Simulation summary

| compound | symmetry | case | theory | result |
|---|---|---|---|---|
| In3AlAs4 | #215 | Ti substituting for In, ordered phase of the alloy | HSE06 | shortest Ti–As bond length, q = 0 2.55 Å; off-center displacement of Ti (charge state 0) 0.01 Å |
| zinc-blende AlAs | - | Ti substituting for Al | r2SCAN | shortest Ti–As bond length, q = +1 2.48 Å; off-center displacement of Ti (charge state +1) 0.07 Å; shortest Ti–As bond length, q = 0 2.51 Å; off-center displacement of Ti (charge state 0) 0.07 Å; shortest Ti–As bond length, q = -1 2.53 Å; off-center displacement of Ti (charge state -1) 0.02 Å |